Calculated properties

Calculations on Cu/Mo(110) (single adatom, 3% biaxial tensile strain) with r2SCAN+rVV10 yield a shortest interatomic distance to Mo at the top of the lowest hopping barrier of 2.48 Å, a perpendicular height at the transition state for the most favourable hop, referenced to the clean surface's highest atom of 1.95 Å, a Bader charge at the transition state of the lowest-barrier hop of -0.27 e and an absolute Hirshfeld spin moment of the adatom at the saddle point of the easiest hop of 0.00 Bohr magnetons.